DFT results

With r²SCAN on r²SCAN+rVV10 geometries, we obtain for a surface Zn atom (bonded to 3 S, and to Cl of the adsorbate; level with the adsorbate-free surface's top heavy atom) beside reacted SiCl4 (split into Cl3Si (on S and Zn) and Cl (on Zn)) on bare zinc-blende ZnS(110) (surface coverage 0.82 nm⁻²) (remark: other products may be lower) a Bader charge of Zn (ground state) of 0.97 e and a Bader charge of Zn (with the core hole, counting its charge) of 1.45 e.

With r2SCAN meta-GGA, we obtain for Zn migration by the interstitial mechanism in TaN in P-6m2 a Bader charge of Zn (at the transition state) of 0.35 e, a magnetic moment of Zn (at the transition state) of 0 μB, a relaxation volume (at the transition state) of 23.3 Å³, a shortest Zn-N distance (at the transition state) of 1.84 Å and a shortest Zn-Ta distance (at the transition state) of 2.26 Å.

With r²SCAN on r²SCAN+rVV10 geometries, we obtain for a surface Zn atom (bonded to O and 2 F, and to 2 F of the adsorbate; 2.7 Å below the adsorbate-free surface's top heavy atom) beside reacted WF6 (split into F5W (on O and Zn) and F (on Zn)) on fluorinated wurtzite ZnO(10-10), with 11.9 F per nm² (coverage 0.75 per nm²) (remark: the surface is metastable, as it has a lower form; other products may be lower) a Bader charge of Zn (ground state) of 1.44 e and a Bader charge of Zn (with the core hole, counting its charge) of 2.05 e.